PBE run on Ga3Sb2As in P3m1, -0.75% biaxial strain in the (0001) plane finished: computed band gap = 0.00 eV